Relaxed structures from a DFT study of these cases:
- Mg on Ga's site with added H near the interface of Si3N4 on the polar faces of GaN
- Mg on Ga's site near the interface of Si3N4 on the polar faces of GaN

They can include metastable forms and reference structures, such as a clean host or a free molecule. Learned potentials proposed many of the starting structures, and made any amorphous part.

A periodic cell (Ga74H21MgN146Si50, charge -1), relaxed in HSE06:
292
Lattice="11.4786 0 0 -0.4415 11.4701 0 -0.2932 -0.2245 23.9293" pbc="T T T"
H 7.248 10.306 0.017
N 10.163 1.231 0.441
N 0.031 6.63 0.535
N 9.185 4.405 0.679
N 1.688 0.432 0.846
N 6.995 1.965 0.805
N 3.841 2.714 0.834
N 0.765 3.566 0.829
N 6.134 4.98 0.759
N 2.168 8.858 0.831
N 10.54 9.636 0.784
N 4.306 11.088 0.773
N 3.059 5.776 0.87
N 8.308 7.358 0.922
N 5.266 8.078 0.892
N 7.42 10.404 1.004
Ga 8.739 2.5 1.257
Ga 9.234 10.971 1.323
Ga 0.407 1.68 1.36
Ga 5.694 3.172 1.411
Ga 10.953 4.874 1.414
Ga 4.753 6.261 1.418
Ga 1.784 7.029 1.365
Ga 10.136 7.843 1.353
Ga 0.842 10.183 1.395
Ga 6.532 0.272 1.451
Ga 3.376 0.901 1.454
Ga 2.585 4.085 1.466
Ga 7.848 5.563 1.456
Ga 3.918 9.338 1.493
Ga 7 8.615 1.556
N 0.357 1.744 3.329
N 8.798 2.508 3.265
N 10.968 4.832 3.33
N 1.695 7.089 3.342
N 10.108 7.847 3.308
N 9.222 10.939 3.294
N 6.533 0.198 3.397
N 3.478 0.949 3.399
N 5.656 3.262 3.366
N 2.571 4.002 3.404
N 7.876 5.549 3.372
N 4.817 6.317 3.383
N 3.913 9.365 3.407
N 0.816 10.124 3.36
N 7.003 8.613 3.454
Ga 1.683 0.452 3.99
Ga 10.094 1.239 3.993
Ga 7.014 1.996 3.963
Ga 3.902 2.734 4.031
Ga 0.803 3.509 4.001
Ga 9.213 4.27 3.985
Ga 6.105 5.031 4.023
Ga 3.025 5.808 3.986
Ga -0.049 6.601 4.015
Ga 8.352 7.336 4.016
Ga 2.124 8.861 4.024
Ga 10.533 9.648 3.991
Ga 7.456 10.427 4.009
Ga 5.232 8.085 4.061
Ga 4.345 11.158 4.06
N 1.69 0.464 5.949
N 10.094 1.232 5.943
N 7.009 1.988 5.929
N 9.216 4.279 5.93
N 3.025 5.805 5.946
N -0.058 6.577 5.947
N 8.337 7.343 5.943
N 10.529 9.648 5.938
N 7.448 10.413 5.947
N 3.905 2.744 5.976
N 0.811 3.511 5.951
N 6.116 5.033 5.96
N 5.229 8.095 5.989
N 2.137 8.871 5.959
N 4.341 11.16 5.998
Ga 6.561 0.207 6.605
Ga 3.444 0.966 6.627
Ga 0.38 1.728 6.626
Ga 8.767 2.495 6.59
Ga 5.676 3.245 6.595
Ga 2.578 4.025 6.602
Ga 10.983 4.792 6.596
Ga 7.886 5.558 6.57
Ga 4.785 6.302 6.603
Ga 1.711 7.088 6.597
Ga 10.103 7.868 6.611
Ga 7.01 8.626 6.582
Ga 3.895 9.37 6.619
Ga 0.818 10.154 6.639
Ga 9.21 10.918 6.626
N 8.754 2.518 8.538
N 5.668 3.242 8.544
N 11 4.776 8.544
N 7.869 5.561 8.503
N 4.789 6.29 8.549
N 1.72 7.089 8.537
N 10.094 7.824 8.514
N 7.003 8.628 8.522
N 9.157 10.966 8.539
N 6.532 0.202 8.562
N 3.456 0.984 8.578
N 0.391 1.727 8.595
N 2.581 4.023 8.558
N 3.913 9.352 8.555
N 0.898 10.17 8.56
Ga 9.206 4.31 9.127
Ga -0.065 6.604 9.131
Ga 8.353 7.353 9.116
Ga 5.249 8.084 9.143
Ga 10.076 1.221 9.183
Ga 6.996 1.981 9.183
Ga 3.901 2.757 9.214
Ga 0.835 3.508 9.236
Ga 6.129 5.019 9.157
Ga 3.011 5.807 9.199
Ga 2.134 8.875 9.213
Ga 7.453 10.412 9.179
Ga 4.315 11.144 9.173
Ga 1.714 0.429 9.271
Mg 10.548 9.678 9.297
N 8.353 7.385 11.043
N 10.066 1.252 11.133
N 9.201 4.345 11.056
N 6.146 4.99 11.11
N 3.007 5.809 11.149
N -0.06 6.645 11.063
N 5.252 8.049 11.084
N 4.285 11.095 11.116
N 6.995 1.965 11.156
N 3.901 2.767 11.174
N 0.832 3.536 11.235
N 2.145 8.842 11.185
N 7.438 10.399 11.162
N 1.732 0.439 11.271
N 10.565 9.767 11.448
Ga 10.964 4.878 11.645
Ga 6.487 0.155 11.712
Ga 8.78 2.565 11.695
Ga 7.879 5.631 11.712
Ga 4.801 6.254 11.705
Ga 7.008 8.593 11.704
Ga 3.929 9.281 11.741
Ga 3.5 0.969 11.85
Ga 0.355 1.715 11.837
Ga 5.674 3.224 11.77
Ga 1.672 7.064 11.812
Ga 10.1 7.926 11.751
Ga 2.604 4.059 11.917
Ga 9.15 10.998 11.869
Ga 0.914 10.114 12.021
H 0.211 1.539 13.386
N 6.105 -0.003 13.549
H 3.819 1.142 13.451
N 8.942 2.944 13.554
N 10.8 5.186 13.589
N 8.077 5.759 13.635
N 5.012 6.089 13.606
N 6.983 8.265 13.601
N 1.397 7.129 13.746
N 9.989 7.785 13.651
N 4.06 8.665 13.748
N 2.946 4.269 13.803
N 5.574 3.131 13.869
N 9.013 0.009 13.96
H -0.015 4.518 14.001
N 1.59 9.815 13.982
H 6.542 3.378 14.097
Si 9.155 4.564 14.075
H 4.267 9.601 14.124
Si 8.397 7.396 14.154
Si 5.494 7.597 14.192
Si -0.22 6.821 14.268
Si 4.551 4.637 14.356
H 0.452 2.651 14.463
Si 2.385 8.333 14.485
H 9.312 10.976 14.491
Si 5.577 1.326 14.56
Si 6.951 11.186 14.628
Si 8.825 1.713 14.719
N 0.557 3.386 15.166
N 7.237 1.378 15.286
Si 2.177 3.902 15.272
Si 0.904 10.589 15.265
N 1.52 0.798 15.517
N 9.209 4.321 15.745
N 10.678 10.638 15.686
N 4.649 0.453 15.905
N 10.095 1.832 15.917
N 3.366 2.732 15.85
N 5.691 7.639 15.908
N 8.463 7.843 15.865
N 6.584 10.169 15.93
N -0.389 6.774 16.022
N 4.699 4.822 16.091
Si 10.614 3.454 16.172
N 2.804 8.032 16.18
Si -0.102 0.798 16.28
Si 3.02 1.17 16.283
H 9.053 5.111 16.353
N 1.948 5.244 16.41
Si 7.034 8.581 16.435
Si 9.805 7.574 16.897
Si 4.377 7.921 16.902
N 1.292 10.026 16.911
Si 5.267 10.86 16.914
H 6.397 2.028 17.049
Si 4.531 3.331 16.982
Si 3.445 5.386 17.205
Si 0.491 5.742 17.157
Si -0.361 10.193 17.304
N 4.247 9.569 17.529
N 11.065 4.206 17.616
Si 2.513 9.155 17.6
N 5.684 2.341 17.714
H 6.811 6.047 17.844
N 2.59 1.35 17.93
N 10.304 8.906 17.939
N -0.146 0.31 18.007
N 9.402 6.427 18.095
N 4.065 6.689 18.104
N 6.845 0.113 18.174
N 3.502 3.996 18.206
N 7.083 8.763 18.152
H 2.039 0.612 18.337
N 0.605 6.738 18.592
H 8.747 2.136 18.664
Si 7.931 5.988 18.798
Si 2.676 2.723 18.939
Si 7.367 10.354 18.875
Si 5.904 1.271 19.147
N 9.648 2.203 19.126
Si 10.062 3.885 19.05
N 8.356 4.422 19.339
N 2.113 8.837 19.337
Si 10.365 0.679 19.421
Si 10.569 6.507 19.377
N 8.977 10.666 19.499
Si 10.109 9.291 19.637
Si 6.503 8.12 19.715
Si 4.278 6.271 19.822
Si 1.605 7.258 19.938
N 4.979 -0.071 19.951
N 1.302 3.025 19.966
N 3.815 2.287 20.124
N 10.931 4.971 20.077
N 5.429 4.898 20.176
N 7.499 6.855 20.248
N 2.566 5.854 20.272
N 9.898 7.769 20.319
N 4.897 7.919 20.27
N 6.64 9.749 20.314
N 6.397 2.475 20.358
Si 7.111 4.04 20.436
N 2.141 0.313 20.505
Si 1.126 4.652 20.611
N -0.024 9.884 20.585
Si 1.721 10.057 20.574
Si 3.775 0.726 20.799
Si 4.897 3.358 20.755
Si 4.785 9.737 20.798
N 10.993 0.93 21.138
Si 1.133 1.596 21.051
H -0.381 10.698 21.1
N 0.697 7.356 21.548
Si 8.692 7.366 21.468
H 0.152 8.216 21.498
N 3.143 9.884 21.666
Si 7.264 10.088 21.911
N 8.373 0.274 22.152
N 7.365 4.295 22.171
N 0.773 4.825 22.319
N 8.199 8.737 22.316
N 4.52 3.626 22.412
N 9.545 6.02 22.357
N 5.533 10.145 22.396
H 7.574 0.811 22.503
N 4.076 0.933 22.473
Si 9.81 1.252 22.509
N 1.678 2.299 22.534
N 10.124 3.027 22.521
H 5.492 6.109 22.559
Si -0.168 6.229 22.644
Si 8.971 4.39 22.837
Si 5.788 4.713 22.94
Si 3.429 2.4 23.044
Si 0.381 3.348 23.04
Si 4.056 10.824 22.955
H 1.931 8.637 23.741
H 10.178 9.397 23.695
H 7.966 7.29 23.843
H 5.009 7.904 23.804

A periodic cell (Ga74H21MgN146Si50, net moment 1 μB), relaxed in HSE06:
292
Lattice="11.4786 0 0 -0.4415 11.4701 0 -0.2932 -0.2245 23.9293" pbc="T T T"
H 7.247 10.302 0.021
N 10.162 1.231 0.442
N 0.03 6.631 0.536
N 9.183 4.406 0.681
N 1.688 0.432 0.848
N 6.994 1.966 0.806
N 3.84 2.715 0.836
N 0.763 3.567 0.832
N 6.132 4.981 0.761
N 2.168 8.859 0.833
N 10.54 9.637 0.786
N 4.304 11.09 0.776
N 3.058 5.777 0.872
N 8.307 7.358 0.926
N 5.266 8.079 0.895
N 7.419 10.403 1.008
Ga 8.737 2.5 1.257
Ga 9.233 10.97 1.324
Ga 0.407 1.68 1.361
Ga 5.693 3.172 1.412
Ga 10.951 4.874 1.416
Ga 4.752 6.263 1.419
Ga 1.784 7.031 1.366
Ga 10.136 7.844 1.356
Ga 0.842 10.184 1.396
Ga 6.532 0.273 1.452
Ga 3.374 0.902 1.456
Ga 2.584 4.086 1.467
Ga 7.847 5.563 1.458
Ga 3.918 9.338 1.495
Ga 6.999 8.615 1.56
N 0.357 1.744 3.331
N 8.798 2.507 3.267
N 10.969 4.832 3.333
N 1.695 7.09 3.345
N 10.109 7.848 3.311
N 9.222 10.939 3.296
N 6.534 0.198 3.399
N 3.478 0.949 3.402
N 5.656 3.262 3.369
N 2.572 4.002 3.406
N 7.877 5.549 3.375
N 4.818 6.317 3.385
N 3.913 9.366 3.41
N 0.816 10.124 3.362
N 7.004 8.613 3.459
Ga 1.684 0.452 3.987
Ga 10.094 1.238 3.991
Ga 7.015 1.996 3.96
Ga 3.903 2.734 4.028
Ga 0.804 3.509 3.998
Ga 9.213 4.27 3.982
Ga 6.105 5.031 4.021
Ga 3.026 5.808 3.982
Ga -0.048 6.602 4.014
Ga 8.353 7.336 4.016
Ga 2.124 8.862 4.022
Ga 10.533 9.649 3.99
Ga 7.457 10.428 4.007
Ga 5.232 8.085 4.059
Ga 4.345 11.158 4.058
N 10.096 1.231 5.945
N 7.011 1.988 5.93
N 9.219 4.278 5.932
N 3.027 5.805 5.946
N 8.34 7.343 5.948
N 10.531 9.649 5.941
N 7.45 10.415 5.948
N 1.692 0.463 5.95
N 3.907 2.744 5.977
N 0.814 3.509 5.952
N 6.118 5.032 5.962
N -0.056 6.577 5.952
N 5.23 8.095 5.991
N 2.138 8.871 5.962
N 4.343 11.16 6
Ga 6.562 0.207 6.598
Ga 3.445 0.966 6.622
Ga 0.382 1.727 6.619
Ga 8.769 2.492 6.584
Ga 5.677 3.243 6.589
Ga 2.582 4.025 6.595
Ga 10.986 4.789 6.587
Ga 7.888 5.556 6.561
Ga 4.787 6.301 6.597
Ga 1.716 7.088 6.59
Ga 10.107 7.87 6.607
Ga 7.009 8.629 6.571
Ga 3.896 9.37 6.614
Ga 0.82 10.154 6.636
Ga 9.212 10.918 6.622
N 8.757 2.515 8.539
N 5.671 3.24 8.544
N 11.006 4.772 8.543
N 7.873 5.558 8.503
N 4.794 6.289 8.549
N 1.727 7.087 8.536
N 10.099 7.826 8.52
N 7.001 8.631 8.518
N 9.159 10.965 8.541
N 6.533 0.202 8.561
N 3.458 0.984 8.579
N 0.394 1.723 8.595
N 2.587 4.024 8.557
N 3.915 9.352 8.556
N 0.899 10.17 8.564
Ga 9.213 4.304 9.109
Ga 6.13 5.016 9.143
Ga -0.055 6.598 9.109
Ga 8.348 7.356 9.085
Ga 5.248 8.084 9.132
Ga 10.08 1.222 9.176
Ga 6.998 1.978 9.177
Ga 3.905 2.756 9.208
Ga 0.845 3.501 9.222
Ga 3.018 5.805 9.193
Ga 2.137 8.875 9.204
Ga 7.452 10.415 9.169
Ga 4.317 11.144 9.165
Ga 1.718 0.429 9.266
Mg 10.551 9.685 9.285
N 8.347 7.389 11.023
N 10.071 1.249 11.134
N 9.214 4.342 11.052
N 6.157 4.987 11.11
N -0.05 6.636 11.054
N 5.253 8.046 11.082
N 4.286 11.094 11.112
N 6.999 1.962 11.156
N 3.907 2.766 11.174
N 0.846 3.528 11.228
N 3.018 5.808 11.152
N 2.144 8.841 11.185
N 7.439 10.399 11.161
N 1.734 0.434 11.277
N 10.559 9.753 11.49
Ga 10.985 4.862 11.612
Ga 7.892 5.631 11.647
Ga 6.486 0.154 11.711
Ga 8.78 2.559 11.684
Ga 4.812 6.252 11.702
Ga 10.1 7.909 11.662
Ga 7.002 8.598 11.686
Ga 3.93 9.283 11.728
Ga 3.506 0.969 11.841
Ga 0.361 1.712 11.836
Ga 5.678 3.218 11.768
Ga 1.685 7.064 11.799
Ga 2.613 4.056 11.915
Ga 9.141 11.005 11.87
Ga 0.925 10.115 12.026
H 0.205 1.549 13.386
N 6.095 -0.015 13.546
H 3.852 1.153 13.456
N 8.926 2.955 13.549
N 10.842 5.157 13.576
N 8.19 5.82 13.597
N 5.063 6.076 13.607
N 9.953 7.643 13.594
N 6.963 8.278 13.596
N 1.401 7.133 13.744
N 4.052 8.66 13.748
N 2.944 4.288 13.805
N 5.566 3.131 13.863
N 9.002 0.017 13.961
H 0.025 4.474 13.978
N 1.579 9.809 13.986
H 6.536 3.353 14.104
Si 9.21 4.549 14.073
H 4.267 9.599 14.115
Si 8.335 7.444 14.194
Si 5.476 7.604 14.2
Si -0.163 6.746 14.294
Si 4.553 4.633 14.358
Si 5.539 1.316 14.545
H 0.462 2.63 14.481
Si 2.387 8.342 14.496
H 9.304 10.997 14.499
Si 6.937 11.199 14.631
Si 8.808 1.719 14.719
N 0.558 3.381 15.17
N 7.217 1.389 15.272
Si 2.179 3.903 15.276
Si 0.902 10.592 15.27
N 1.508 0.8 15.515
N 9.22 4.336 15.738
N 10.674 10.628 15.684
N 3.364 2.73 15.844
N 4.634 0.447 15.904
N 10.085 1.833 15.909
N 5.695 7.645 15.911
N 8.473 7.892 15.862
N 6.575 10.182 15.932
N -0.394 6.77 16.02
N 4.696 4.822 16.09
Si 10.617 3.446 16.181
N 2.803 8.032 16.181
Si -0.116 0.794 16.279
Si 3.009 1.171 16.287
H 9.076 5.124 16.353
N 1.943 5.248 16.408
Si 7.021 8.607 16.453
Si 9.809 7.584 16.913
Si 4.376 7.922 16.911
N 1.292 10.028 16.911
Si 5.257 10.868 16.923
Si 4.526 3.329 16.983
H 6.392 2.03 17.052
Si 3.442 5.387 17.208
Si 0.492 5.733 17.175
Si -0.36 10.197 17.311
N 4.244 9.569 17.531
N 11.061 4.206 17.62
Si 2.511 9.157 17.61
N 5.675 2.339 17.714
H 6.81 6.047 17.84
N 2.577 1.356 17.928
N 10.306 8.909 17.943
N -0.155 0.312 18.002
N 9.395 6.427 18.088
N 4.064 6.69 18.105
N 6.837 0.117 18.176
N 3.493 3.996 18.201
N 7.082 8.767 18.159
H 2.036 0.616 18.346
N 0.598 6.742 18.591
H 8.724 2.141 18.705
Si 7.924 5.988 18.801
Si 2.672 2.724 18.944
Si 7.361 10.362 18.884
N 9.646 2.204 19.123
Si 10.056 3.883 19.061
Si 5.892 1.275 19.154
N 8.353 4.424 19.34
N 2.106 8.838 19.338
Si 10.362 0.682 19.427
Si 10.564 6.508 19.382
N 8.974 10.669 19.498
Si 10.103 9.294 19.646
Si 6.499 8.122 19.726
Si 4.276 6.271 19.828
Si 1.6 7.26 19.945
N 4.973 -0.074 19.951
N 1.302 3.027 19.97
N 3.823 2.283 20.114
N 10.929 4.973 20.077
N 5.425 4.898 20.173
N 7.495 6.855 20.248
N 2.562 5.855 20.269
N 9.889 7.769 20.317
N 4.892 7.921 20.271
N 6.636 9.751 20.319
N 6.398 2.477 20.36
Si 7.108 4.042 20.441
N 2.136 0.316 20.502
Si 1.125 4.653 20.618
N -0.029 9.887 20.587
Si 1.717 10.06 20.579
Si 3.771 0.724 20.802
Si 4.896 3.358 20.758
Si 4.779 9.739 20.804
N 10.99 0.93 21.138
Si 1.13 1.597 21.056
H -0.385 10.702 21.101
N 0.69 7.356 21.546
Si 8.688 7.366 21.473
H 0.148 8.217 21.499
N 3.138 9.886 21.668
Si 7.259 10.091 21.918
N 8.368 0.276 22.151
N 7.362 4.298 22.173
N 0.77 4.826 22.321
N 8.195 8.738 22.315
N 4.516 3.627 22.412
N 9.542 6.021 22.357
N 5.527 10.146 22.398
H 7.569 0.815 22.501
N 4.072 0.935 22.473
Si 9.806 1.253 22.514
N 1.676 2.3 22.535
N 10.121 3.028 22.52
H 5.487 6.109 22.558
Si -0.171 6.23 22.65
Si 8.968 4.39 22.84
Si 5.784 4.715 22.944
Si 3.426 2.401 23.048
Si 0.378 3.348 23.044
Si 4.052 10.827 22.96
H 1.931 8.638 23.744
H 10.18 9.398 23.697
H 7.964 7.289 23.847
H 5.01 7.906 23.807

A periodic cell (Ga74H22MgN146Si50), relaxed in r2SCAN:
293
Lattice="11.4786 0 0 -0.4415 11.4701 0 -0.2932 -0.2245 23.9293" pbc="T T T"
H 7.238 10.307 0.016
N 10.161 1.234 0.438
N 0.035 6.631 0.541
N 9.186 4.406 0.684
N 1.688 0.435 0.84
N 6.994 1.97 0.789
N 3.841 2.717 0.836
N 0.764 3.57 0.833
N 6.135 4.983 0.762
N 2.172 8.858 0.821
N 10.541 9.638 0.774
N 4.306 11.095 0.777
N 3.063 5.776 0.853
N 8.308 7.357 0.921
N 5.27 8.078 0.881
N 7.418 10.407 1.004
Ga 8.738 2.503 1.248
Ga 0.403 1.684 1.348
Ga 10.138 7.842 1.341
Ga 9.234 10.975 1.307
Ga 6.532 0.279 1.443
Ga 3.378 0.905 1.444
Ga 5.695 3.174 1.405
Ga 10.952 4.877 1.416
Ga 4.756 6.263 1.408
Ga 1.789 7.028 1.352
Ga 0.844 10.183 1.375
Ga 2.586 4.088 1.46
Ga 7.848 5.563 1.457
Ga 7.003 8.617 1.549
Ga 3.925 9.339 1.477
N 0.353 1.751 3.322
N 8.796 2.512 3.262
N 10.969 4.837 3.335
N 1.697 7.085 3.334
N 10.11 7.851 3.302
N 9.222 10.943 3.285
N 6.535 0.203 3.393
N 3.482 0.954 3.392
N 5.657 3.265 3.365
N 2.572 4.004 3.403
N 7.878 5.554 3.375
N 4.818 6.319 3.378
N 3.923 9.366 3.394
N 0.821 10.125 3.354
N 7.008 8.616 3.451
Ga 1.686 0.467 3.949
Ga 10.09 1.243 3.981
Ga 7.015 2.001 3.956
Ga 3.905 2.738 4.022
Ga 0.803 3.516 3.992
Ga 9.213 4.273 3.98
Ga 6.106 5.034 4.017
Ga 3.029 5.808 3.978
Ga -0.047 6.607 4.009
Ga 8.355 7.34 4.011
Ga 5.239 8.085 4.05
Ga 2.139 8.854 3.986
Ga 10.527 9.652 3.963
Ga 7.457 10.431 3.998
Ga 4.348 11.16 4.045
N 1.694 0.49 5.923
N 10.089 1.237 5.937
N 7.007 1.993 5.926
N 0.808 3.516 5.949
N 9.217 4.285 5.93
N 3.027 5.805 5.943
N 8.348 7.352 5.947
N 2.158 8.864 5.932
N 10.537 9.662 5.926
N 7.45 10.419 5.943
N 3.904 2.746 5.974
N 6.119 5.036 5.959
N -0.057 6.588 5.952
N 5.238 8.095 5.984
N 4.341 11.162 5.989
Ga 0.852 10.174 6.476
Ga 6.56 0.213 6.593
Ga 3.449 0.97 6.61
Ga 0.367 1.738 6.609
Ga 8.762 2.503 6.584
Ga 5.674 3.249 6.589
Ga 2.576 4.024 6.594
Ga 10.981 4.798 6.59
Ga 7.887 5.564 6.563
Ga 4.789 6.302 6.597
Ga 1.718 7.085 6.585
Ga 10.107 7.881 6.605
Ga 7.015 8.633 6.574
Ga 3.912 9.369 6.601
Ga 9.207 10.928 6.617
H 0.228 9.306 8.376
N 8.738 2.534 8.535
N 5.646 3.237 8.541
N 10.996 4.787 8.544
N 7.871 5.577 8.5
N 4.788 6.289 8.545
N 1.727 7.084 8.533
N 10.132 7.894 8.531
N 7.012 8.637 8.52
N 3.934 9.35 8.542
N 0.906 10.073 8.486
N 9.123 10.995 8.533
N 6.508 0.215 8.554
N 3.399 0.937 8.569
N 0.366 1.714 8.586
N 2.57 4.009 8.553
Ga 9.2 4.32 9.129
Ga -0.061 6.607 9.143
Ga 8.362 7.362 9.113
Ga 5.267 8.075 9.144
Ga 10.041 1.245 9.192
Ga 6.982 1.99 9.184
Ga 3.88 2.736 9.211
Ga 0.824 3.508 9.238
Ga 6.125 5.016 9.156
Ga 3.016 5.786 9.198
Ga 2.233 8.812 9.245
Ga 7.414 10.432 9.18
Ga 4.305 11.143 9.178
Ga 1.66 0.444 9.286
Mg 10.312 9.727 9.496
N 8.36 7.392 11.039
N 10.05 1.249 11.142
N 9.196 4.35 11.055
N 6.141 4.987 11.108
N 3.005 5.8 11.145
N -0.06 6.646 11.069
N 5.25 8.049 11.081
N 4.273 11.094 11.113
N 1.7 0.411 11.243
N 6.987 1.967 11.153
N 3.887 2.75 11.165
N 0.824 3.525 11.235
N 2.146 8.838 11.19
N 7.433 10.406 11.166
N 10.543 9.777 11.522
Ga 6.472 0.162 11.717
Ga 8.766 2.574 11.699
Ga 10.96 4.873 11.653
Ga 7.872 5.633 11.715
Ga 4.798 6.253 11.706
Ga 7.007 8.596 11.707
Ga 0.339 1.708 11.845
Ga 5.659 3.218 11.769
Ga 1.675 7.049 11.825
Ga 10.1 7.911 11.787
Ga 3.938 9.285 11.765
Ga 3.473 0.956 11.856
Ga 2.599 4.048 11.923
Ga 9.118 11.023 11.953
Ga 0.912 10.102 12.059
H 3.689 1.095 13.433
H 0.23 1.508 13.385
N 6.101 0.011 13.554
N 8.94 2.943 13.556
N 10.797 5.183 13.59
N 8.072 5.761 13.637
N 5.009 6.099 13.603
N 6.988 8.273 13.599
N 1.404 7.121 13.749
N 9.994 7.782 13.671
N 2.949 4.269 13.799
N 4.064 8.676 13.751
N 5.573 3.128 13.865
N 9.019 -0.003 13.962
H -0.015 4.51 14
N 1.587 9.811 13.98
H 6.547 3.381 14.076
Si 9.149 4.564 14.084
H 4.264 9.612 14.139
Si 8.396 7.399 14.166
Si 5.499 7.604 14.198
Si -0.213 6.814 14.284
Si 4.554 4.645 14.356
H 0.451 2.644 14.462
Si 2.388 8.327 14.492
H 9.317 10.965 14.509
Si 5.606 1.336 14.594
Si 6.951 11.174 14.631
Si 8.831 1.715 14.727
N 0.554 3.386 15.159
N 7.253 1.374 15.301
Si 2.176 3.897 15.269
Si 0.898 10.588 15.265
N 1.519 0.797 15.513
N 10.67 10.635 15.685
N 3.371 2.729 15.849
N 9.207 4.32 15.752
N 4.656 0.452 15.91
N 10.097 1.83 15.919
N 5.693 7.64 15.91
N 8.463 7.841 15.872
N 6.585 10.164 15.932
N -0.382 6.773 16.031
N 4.71 4.825 16.088
Si 10.617 3.452 16.18
N 2.805 8.03 16.18
Si -0.103 0.796 16.288
Si 3.02 1.168 16.283
H 9.043 5.108 16.365
N 1.954 5.245 16.401
Si 7.037 8.578 16.449
Si 9.807 7.572 16.906
Si 4.377 7.918 16.908
N 1.288 10.019 16.907
Si 5.269 10.856 16.926
Si 4.54 3.333 16.983
H 6.427 2.055 17.07
Si 3.45 5.386 17.204
Si 0.505 5.739 17.165
Si -0.365 10.188 17.306
N 4.248 9.568 17.537
N 11.077 4.198 17.622
Si 2.511 9.157 17.611
N 5.698 2.354 17.724
H 6.814 6.037 17.843
N 2.592 1.345 17.931
N 10.303 8.905 17.947
N -0.144 0.307 18.01
N 9.4 6.423 18.098
N 4.068 6.687 18.107
N 6.856 0.112 18.177
N 3.498 3.994 18.2
N 7.085 8.759 18.159
H 2.043 0.605 18.342
N 0.61 6.736 18.599
H 8.744 2.129 18.655
Si 7.928 5.981 18.801
Si 2.672 2.724 18.938
Si 7.373 10.352 18.885
N 9.643 2.195 19.127
Si 10.063 3.875 19.058
Si 5.916 1.266 19.155
N 8.357 4.415 19.34
N 2.111 8.84 19.344
Si 10.363 0.675 19.425
Si 10.57 6.501 19.381
N 8.98 10.662 19.509
Si 6.504 8.117 19.725
Si 10.112 9.287 19.651
Si 4.281 6.267 19.83
N 4.978 -0.073 19.953
N 1.298 3.019 19.966
Si 1.61 7.259 19.951
N 3.813 2.294 20.123
N 10.929 4.966 20.083
N 5.433 4.893 20.168
N 2.57 5.851 20.279
N 7.501 6.853 20.253
N 9.904 7.762 20.325
N 4.897 7.915 20.279
N 6.641 9.746 20.322
N 6.402 2.463 20.373
Si 7.118 4.027 20.44
N 2.143 0.312 20.511
Si 1.127 4.645 20.615
N -0.026 9.881 20.604
Si 1.72 10.057 20.588
Si 3.777 0.734 20.797
Si 4.898 3.36 20.757
Si 4.783 9.729 20.807
N 10.99 0.929 21.139
Si 1.131 1.591 21.056
H -0.386 10.695 21.119
Si 8.697 7.366 21.475
H 0.169 8.228 21.527
N 0.709 7.363 21.568
N 3.14 9.871 21.681
Si 7.263 10.091 21.919
N 8.364 0.283 22.145
N 7.366 4.296 22.176
N 0.778 4.826 22.324
N 8.209 8.743 22.323
N 4.519 3.635 22.413
N 9.549 6.022 22.365
N 5.533 10.143 22.407
H 7.563 0.822 22.496
N 4.079 0.937 22.472
Si 9.804 1.257 22.499
N 1.677 2.297 22.538
N 10.123 3.032 22.518
H 5.499 6.118 22.561
Si -0.16 6.234 22.651
Si 8.972 4.393 22.837
Si 5.789 4.721 22.942
Si 3.43 2.405 23.044
Si 0.382 3.35 23.042
Si 4.054 10.826 22.958
H 1.936 8.632 23.728
H 10.175 9.396 23.682
H 7.96 7.284 23.839
H 5.017 7.904 23.791
